DFT results

1. vitreous La₂O₃, reaction La-O + HF → La-F + H-O of one molecule with one La-O bond, state: product, site: one 2.36 Å bond selected for low TS energy, attacked La neighbours: 6 O, leaving O neighbours: 3 La, angles to the bond at O: 106°, 106°: r²SCAN+rVV10 (remark: a learned potential made the glass; other bonds change too; the molecule falls apart with no barrier; the attacked bond doesn't fully break) distance between the attacked La and the leaving O 2.70 Å, distance of the molecule's fluorine atom from the attacked lanthanum atom 3.02 Å, internuclear distance r from the transferred H to the F of the attacking molecule 1.96 Å, r(leaving O···transferred H) 0.98 Å